First-principles data

Q: What does HSE06 hybrid DFT give for a two-dimensional crystal of HfS3 (hafnium trisulfide) (+0.8% biaxial strain in its plane)?
A: The ionization energy is 6.54 eV.

Task: estimate the DFT (PBEsol) result for Al2Ga3InN6 in P31m.
Answer: electron effective mass m* 0.20 mₑ

Q: What does MACE-MPA-0 (machine-learned potential) give for GaInLaPd in Cmmm (remark: without LO-TO splitting)?
A: The highest optical phonon frequency at Γ is 200 1/cm.

Q: What does DFT (PBE) give for LuSnPBr in R3m (+0.75% uniaxial strain along [0001])?
A: The DOS near EF (about ±0.2 eV) is 0.575 states/eV per atom and the avg. Fermi velocity vF is 2.470 10⁵ m/s.